DFT results

Within PW6B95-D3(BJ)//ωB97X-D3(BJ), the gas-phase oxidative addition Rh(CH2CHCH2)(CO)2 + SiH4 → RhH(CH2CHCH2)(SiH3)(CO)2 (remark: the same calculation in ωB97M-V missed its lab check on transition metals' reaction enthalpies) is found to have a ΔrH(298 K) of -4.0 kJ mol⁻¹.
Within DFT (r2SCAN), an O atom (bonded to 4 In at 2.17 to 2.22 Å) in amorphous In-Zn-O with In:Zn = 5:1 (defect-free, quenched sample 6) (remark: such values missed their lab check; a learned potential made the glass) is found to have a NQCC C_Q for ¹⁷O of -1.51 MHz and an electric field gradient asymmetry parameter of 0.23.
A C atom (bonded to 3 H and C; 2.3 Å above the adsorbate-free surface's top heavy atom) of intact adsorbed AlEt3 on clean monoclinic ZrO2(-111) surface (coverage 0.75 per nm²) was studied in HSE06 ΔSCF on r2SCAN+rVV10 geometries (remark: its lab check passed, but had no case like this), where its EB(C 1s) (adsorbate-free surface E_vac = 0, calibrated to one experimental line) equals 289.22 eV.
The band of the O-H stretch of weakly hydrogen-bonded OH bonded to Si (the higher in wavenumber of 2 such; 2 modes per cell) at the reacting site before the step O-H* + SiH3(NiPr2) → O-SiH3* + HNiPr2 on α-cristobalite SiO2(101) with a single-silanol density of 4.9 nm⁻² (1.6 nm² cell) was studied in rev-vdW-DF2, where its bond length averaged over the stretching bonds equals 0.976 Å.